Calculated properties

Calculations on monoclinic AuS (gold monosulfide) (P2_1/c) with DFT (r2SCAN) yield an a-axis length of 6.445 Å, a unit-cell parameter b of 4.358 Å, a lattice parameter c of 6.487 Å, a density of 9.130 g/cc and an interaxial angle β in the conventional cell of 113.9 degrees.